Si0.5Ge0.5(100)-2×1 with 1 ML of H (one on every dimer atom), Zn atom (in C2H5Zn; bonded to C, and to Si of the surface) of the adsorbed product of the step Si-H* + ZnEt2 → Si-ZnEt* + C2H6, coverage 0.82 × 10¹⁴ cm⁻²
functional: PBEsol ΔSCF on r2SCAN+rVV10 geometries
remark: its lab check passed, but had no case like this; one random arrangement of the alloy; its calibration, in a metal, may not carry over; the product may have lower forms
EB(Zn 2p3/2) (adsorbate-free surface E_vac = 0, calibrated to one experimental line): 1026.97 eV

clean wz-ZnO(10-10) surface, surface Zn atom (bonded to 3 O, and to F of the adsorbate; level with the adsorbate-free surface's top heavy atom; Zn-O 1.89 to 2.02 Å, Zn-adsorbate F 2.07 Å) beside reacted HF (split into F (on Zn) and H (on O)), coverage 0.75 × 10¹⁴ cm⁻²
functional: PBEsol ΔSCF on r2SCAN+rVV10 geometries
remark: its lab check passed, but had no case like this; its calibration, in a metal, may not carry over; other products may be lower
EB(Zn 2p3/2) (adsorbate-free surface E_vac = 0, calibrated to one experimental line): 1026.30 eV

bare Ni(111), Zn atom (in C2H5Zn; bonded to C, and to 3 Ni of the surface) of the adsorbed product of the step ZnEt2 → ZnEt* + Et*, coverage 1.20 per nm²
functional: r2SCAN ΔSCF on r2SCAN+rVV10 geometries
remark: its lab check passed, but had no case like this; its calibration, in a metal, may not carry over; the product may have lower forms
Zn 2p3/2 core-level binding energy (CLBE, Fermi-level reference, aligned to one measured peak): 1020.98 eV

clean (110) surface of tungsten, Zn atom (bonded to 4 W of the surface) of the adsorbed product of the step ZnEt* → Zn* + Et* (earlier: ZnEt2 dissociates at its bond to Et), coverage 0.88 × 10¹⁴ cm⁻²
functional: PBEsol ΔSCF on r2SCAN+rVV10 geometries
remark: its lab check passed, but had no case like this; its calibration, in a metal, may not carry over; the product may have lower forms
Zn 2p3/2 core-level binding energy (CLBE, Fermi-level reference, aligned to one measured peak): 1021.12 eV